Computed values

compound; symmetry; theory; result
InAl₂Sb₃; No. 119; TPSS; computed smallest valence-to-conduction band gap at the same k-point 0.875 eV
ScPdCdZn; No. 216; WC; computed VBM–CBM gap 0.00 eV
Hf₂N; No. 166; optPBE-vdW; E_form -1.23 eV per atom
Ta₃Au₂; No. 139; mBEEF; E_form -0.20 eV per atom